First-principles data

- LaLu3Cr4C2Si4 (Amm2): OFR2 (remark: doubtful: it includes the strain energy of another functional's geometry) mixing enthalpy with respect to I4/mmm La2Cr2CSi2 and I4/mmm Lu2Cr2CSi2 31.07 meV atom⁻¹